ordered Al1.5Ga0.5O3 [Cm], biaxially strained by +4.5% in the (010) plane
functional: PET-OMAD-S (machine-learned potential)
remark: without LO-TO splitting
highest zone-center phonon: 741 cm-1

AgCd [Pm-3m]
functional: PW91
remark: without LO-TO splitting
highest zone-center phonon: 141 cm-1

ScSb3Se4Te2 [R3m]
functional: PET-OMat-S+D3(BJ) (machine-learned potential)
remark: without LO-TO splitting
highest zone-center phonon: 255 cm-1

SiGe7 [Amm2]
functional: DFT (PBE)
remark: without LO-TO splitting
highest zone-center phonon: 365 cm-1

In2GaAlN4 [P21]
functional: DFT (PBEsol)
remark: without LO-TO splitting
highest zone-center phonon: 696 cm-1

Ti2ZrNbSi4 [Pm]
functional: PET-OMat-S (machine-learned potential)
remark: without LO-TO splitting
highest zone-center phonon: 430 cm-1

BaHfZn2 [P4/mmm]
functional: SevenNet-l3i5 (machine-learned potential)
remark: doubtful: it relaxed to a cell whose proportions differ from the given one's by over 8%; without LO-TO splitting
highest zone-center phonon: 162 cm-1

Pb2SnTiO6 [P4mm]
functional: DFT (PBE)
remark: without LO-TO splitting
highest zone-center phonon: 723 cm-1